Calculated properties

With HSE06 + transition-state theory with a kT/h prefactor, we obtain for O vacancy in the vicinity of the a-InGa₃Zn₂O₈/a-Al₂O₃ interface (2.3 Å into the amorphous InGa3Zn2O8 from interface 2, total charge 0, reaction: the O vacancy + H2 → 2 H on its cations) (remark: one path at one site in one model; only one step of a longer route, starting from an intermediate; not checked against measurements) a log10 of the zero-point-energy-corrected forward reaction frequency in Hz (s⁻¹) at 125 °C of 7.0, a log10 of the zero-point-energy-corrected forward reaction frequency in Hz (s⁻¹) at 400 °C of 9.7, a log10(k_rev/s⁻¹) with zero-point energy correction at 125 °C of -5.3 and a log10(k_rev/s⁻¹) with zero-point energy correction at 400 °C of 2.4.
Calculations on the reaction N2H4(g) → NH2* + NH2* (dissociative adsorption; NH2 goes to the Al atom and NH2 to the N atom) at two top atoms that face each other across a trough (bare Al and bare N) on clean AlN(10-10) (1.23 nm² cell) with r2SCAN+rVV10 (remark: charges from the smooth valence density) yield a net Bader charge of the reacting Al at the TS of 2.44 e.